FE KNbO₃ (tetragonal, P4mm, (001) orientation) contacted on both sides by VN(001) electrodes shorted together, 17 cation planes thick, ending in KO, rock-salt VN strained to fit the film, started as one domain, polarity named as it started, at the interface that the polarization points toward
functional: r²SCAN+rVV10
remark: not checked against measurements; the film split into two opposed domains, so its polarization and field are only means
areal density of O(film)–V(electrode) contacts: 6.3 per nm²
shortest contact distance between film O and electrode V atoms: 1.69 angstrom
average O–V contact length (O in the film, V in the electrode): 1.69 angstrom
areal density of K(film)–V(electrode) contacts: 31.7 per nm²
shortest contact distance between film K and electrode V atoms: 3.00 angstrom
average K–V contact length (K in the film, V in the electrode): 3.45 angstrom